{"formula": "SnZrGe2O8", "sg": "P-42m", "xc": "TASK", "remark": "doubtful", "orientationally averaged effective hole mass (harmonic average) [m0]": 1.587}